Calculated properties

| crystal | symmetry | method | remark | result | observed |
|---|---|---|---|---|---|
| CaMgC$_{3}$ | Pmn2$_{1}$ | LDA | doubtful: the cell isn't fully relaxed | formation energy 0.16 eV/atom | - |
| Li$_{2}$ZnBr$_{4}$ (lithium tetrabromozincate) | P$\bar{4}$2m | r2SCAN | - | mean electronic relative permittivity 2.929; long-wavelength refractive index (mean over directions) 1.712; birefringence (extraordinary less ordinary index) 0.007 | - |
| MgZnGe$_{2}$As$_{4}$ | I$\bar{4}$ | PET-OMat-S (machine-learned potential) | - | bulk modulus 54 GPa | - |
| CrB-type vanadium monoboride | - | LDA | - | formation energy -0.89 eV/atom | formation enthalpy -138.49 kJ/mol (298 K) |
| Sr$_{2}$Ca$_{2}$Pb$_{2}$P$_{2}$BiSb | Cm | r2SCAN | - | volume 32.7 Å³/atom | - |
| B$_{5}$AlN$_{4}$As$_{2}$ | P3m1 | HSE06 | - | theoretical band gap 0.00 eV | - |
| Be$_{2}$PN$_{3}$ | Cmc2$_{1}$ | r2SCAN | - | bulk modulus 230 GPa | - |
| NiSi$_{2}$ (nickel disilicide) | Cmce | r2SCAN+SOC | - | theoretical band gap 0.00 eV | - |